When a single As_Rh defect on a site 0.7 Å under the stepped (211) surface of Rh is calculated with rev-vdW-DF2, the vertical position of As above the clean surface's outermost atoms is -0.71 Å, the deviation of the arsenic atom from the regular lattice position is 0.06 Å, the distance between As and the closest Rh atom is 2.60 Å, the net charge on arsenic (Bader partitioning) is 0.16 e and the largest shift in a host atom's position is 0.09 Å. We ran harmonic transition-state theory on rev-vdW-DF2 on the reaction BN(C(CH3)(NCH(CH3)2))(CH(CH3)2)* → iPr-amd* + B* on Cu(111) (iPr-amd: N,N'-diisopropylacetamidinate) (remark: this method missed its lab check on barriers) and found that its log10 kf(200 °C) in s⁻¹ is -10.0, its log10 kf(300 °C) in s⁻¹ is -6.1, its log10 kf(400 °C) in s⁻¹ is -3.3 and its lg(k_rev/s⁻¹) at 300 °C, site-normalised, unit coverages is 11.2. When the aqueous cleavage of the Si-O bond of Si(OH)2(O⁻)-OSiH3 (a cluster model of SiO2 in an alkali) by HF2⁻ (3 further explicit waters, etchant at 1 mol/L, associative path) is calculated with DLPNO-CCSD(T)/CBS//B3LYP-D4 plus ωB97M-V/SMD solvation (remark: this method missed its lab check; continuum solvation is poor at so high a charge), the Gibbs free energy barrier at 25 °C (largest rise from the reactants or any preceding minimum) is 55.7 kJ/mol and the log₁₀(k_TST/s⁻¹) per bond (25 °C, [etchant] = 1 M) is 3.0. We ran DD-PBE0 on a-Ga-Zn-O (Ga:Zn = 1:1) containing an H_i defect (number of atoms: 162, sample index: 1, Fermi level: CBM, reference: ½H2) (remark: a learned potential made the glass; the activation energy is too high, to judge by measurements) and found that its formation plus migration energy for long-range diffusion, from the lowest-energy site, charge state +1 is 1.45 eV.